First-principles data

At the HSE06 level, a neutral La vacancy (site 1 of 2) in La8Sn5Te (space group I-4) (28-atom cell, from the pure elements) (remark: doubtful: it includes the strain energy of another functional's geometry) shows a formation energy of 2.27 eV.
According to r2SCAN+rVV10, a neutral Hf-on-Co antisite in ScHfCo2 (space group P4/mmm) (32-atom cell, from the pure elements) (remark: doubtful: it includes the strain energy of another functional's geometry) has a formation energy of 2.94 eV.
At the PBEsol level, a neutral vacancy on the Ga sublattice (VGa) (4-fold site) in SrRh4Ga6 intermetallic (space group #187) (33 atoms per supercell, pure elements as reference) shows a formation energy of 2.05 eV.
According to HSE06, neutral Li in an interstitial position (Li_i) in ordered PbS0.4Se0.4Te0.2 (space group #8) (30 atoms per supercell, pure elements as reference) (remark: doubtful: it includes the strain energy of another functional's geometry) has a formation energy of -0.32 eV.
According to r2SCAN+rVV10, a neutral Pd vacancy (site 1 of 3) in Fe4PtPd3 (space group Cmmm) (32-atom cell, from the pure elements) (remark: doubtful: it includes the strain energy of another functional's geometry) has a formation energy of 2.33 eV.
At the HSE06 level, neutral Sb on the Sn site (SbSn) in magnesium tin antimonide Mg4SnSb (space group #123) (48 atoms per supercell, pure elements as reference) (remark: doubtful: it includes the strain energy of another functional's geometry) shows a formation energy of 0.19 eV.
According to r2SCAN+SOC, neutral Rh on the Ti site (RhTi) (next to 8 Ti) in Ti5Rh3 intermetallic (space group #229) (in the rhodium-rich limit, using a cell of 32 atoms) (remark: doubtful: it includes the strain energy of another functional's geometry) has a formation energy of -2.59 eV.
According to TM, a neutral vacancy on the Nb sublattice (VNb) (site 3 of 3) in Nb7Rh intermetallic (space group #166) (in the rhodium-rich limit, using a cell of 32 atoms) (remark: doubtful: it includes the strain energy of another functional's geometry) has a formation energy of 3.58 eV.